When the Li_i defect in zinc-blende InAs (charge +1) is calculated with DFT (r2SCAN) (remark: the host's gap nearly or wholly closes in this functional), the stretching force constant between Li and As (the 4 nearest As) is 1.1 eV/Å² and the stretching force constant between Li and In (the 6 nearest In) is 0.8 eV/Å².